| formula | space group | method | remark | cell volume per atom [Å³/atom] |
|---|---|---|---|---|
| TiSnS4 | P21/c | r2SCAN+SOC | - | 19.4 |
| BiLuO3 | R3c, rhombohedral | HSE06 | - | 15.7 |
| GaCo5C2 | Immm, orthorhombic | r2SCAN | not the ground state; doubtful: it relaxed to a cell whose proportions differ from the given one's by over 8% | 9.5 |
| CuNiCo2 | I-4m2, tetragonal | EAM (force field) | - | 11.2 |
| Ni3Pt3Ti2 | Pmmm, orthorhombic | MACE-MPA-0 (machine-learned potential) | - | 13.6 |
| CuCd2Mg | Fmmm, orthorhombic | HSE06 | - | 18.4 |
| Ni5Pt6Co | Cmmm, orthorhombic | PET-OMat-S (machine-learned potential) | - | 13.3 |
| VHfGe | Fmmm, orthorhombic | r2SCAN | - | 16.4 |
| K2SCl6 | C2/m, monoclinic | HSE06 | - | 26.5 |
| Ga2In2N3As | Cm, monoclinic | PET-OMat-S (machine-learned potential) | - | 16.6 |
| HgSiO3 | R-3c, rhombohedral | r2SCAN | - | 9.6 |
| HfK2H2F4 | Amm2, orthorhombic | PBEsol | - | 12.9 |